Simulation summary

formula & space group & system & method & result \\
\hline
hexagonal ScTi$_{2}$N$_{3}$ & P6$_{3}$/mmc & - & r2SCAN meta-GGA & formation energy from the elements -1.95 eV atom⁻¹ \\
tetragonal HgAl$_{2}$GeSb$_{4}$ & I-42m & temperature: 300 & derived from AMSET without the carriers' screening of phonons (r²SCAN's bands fitted to HSE06's, with spin-orbit coupling), and from the phonons' Boltzmann equation (r²SCAN) & peak n-type ZT at 600 K with the lattice thermal conductivity scaled from 300 K 0.88 \\
RbSnBi & Pnma & - & r2SCAN meta-GGA & shear modulus G 5 GPa; elastic modulus 13 GPa \\
MnP-type CrP & Pnma & no spin & r2SCAN meta-GGA & theoretical electronic band gap 0.00 eV \\
tetragonal InPbBi & I4$_{1}$md & - & r²SCAN+rVV10 & average volume per atom 30.1 Å³ per atom \\
triclinic Cs$_{11}$BaYZr$_{5}$As$_{12}$ & P1 & - & an independent-particle absorption spectrum (r²SCAN, shifted to HSE06's gap) & photon energy at which the absorption coefficient reaches 1 μm⁻¹ 1.49 eV; static birefringence Δn (IPA) 0.551; polarization anisotropy of the absorption onset 0.44 eV; zero-frequency IPA refractive index n(0) 2.50; electronic contribution to the relative permittivity at the independent-particle level 6.26; maximum theoretical power conversion efficiency (PCE) of a solar absorber layer 100 nm thick 23.3 % \\
PdPtTeSe & P42212 & - & HSE06 hybrid DFT & average volume per atom 22.2 Å³ per atom \\
hexagonal TiPdSn & P6$_{3}$mc & - & r2SCAN meta-GGA & total magnetic moment per atom 0.00 μB/atom \\